DFT results

Compound, Space group, Method, Result, measured
Pt2SeS, "P-4m2, #115", DFT-r2SCAN, theoretical density 10.35 g/cm3; energy above the lowest-energy combination of other phases 23 meV per atom; cohesive energy (E_coh) 4.66 eV atom⁻¹, -
KBF4, "F-43m, #216", r²SCAN+rVV10, theoretical density 2.17 g/cm3; energy above the lowest-energy combination of other phases 131 meV per atom; cohesive energy (E_coh) 4.95 eV atom⁻¹, KBF4 (Pnma): density 2.56 g/cm³
cubic TlCaF3, -, DFT-r2SCAN, theoretical density 5.71 g/cm3; energy above the lowest-energy combination of other phases 43 meV per atom; cohesive energy (E_coh) 4.62 eV atom⁻¹, -
Ga2O3, "Cc, #9", DFT-PBEsol, theoretical density 6.01 g/cm3, "Ga2O3 (α, R-3c): density 6.44 g/cm³ (X-ray density)"
HfCu2Si2, I4/mmm, DFT-r2SCAN, theoretical density 8.59 g/cm3; energy above the lowest-energy combination of other phases 19 meV per atom; cohesive energy (E_coh) 5.11 eV atom⁻¹; total DOS at the Fermi energy 0.20 per eV per atom, -
AgTi3S6, "R-3, #148", r²SCAN+rVV10, theoretical density 3.85 g/cm3; energy above the lowest-energy combination of other phases 1 meV per atom; cohesive energy (E_coh) 5.00 eV atom⁻¹; total DOS at the Fermi energy 0.40 per eV per atom, -
anhydrite II (CaSO4), -, DFT-r2SCAN, theoretical density 2.97 g/cm3; energy above the lowest-energy combination of other phases -255 meV per atom; cohesive energy (E_coh) 5.13 eV atom⁻¹, "density 2.98 g/cm³ (anhydrite, from specific gravity), cohesive energy 2887.8 kJ/mol (298 K, standard enthalpy of atomisation)"
SbF3, "Ama2, #40", DFT-r2SCAN, theoretical density 4.52 g/cm3; energy above the lowest-energy combination of other phases -81 meV per atom; cohesive energy (E_coh) 3.78 eV atom⁻¹, "density 4.379 g/cm³ (orthorhombic, 294 K), cohesive energy 3.66 eV per atom (heats of formation)"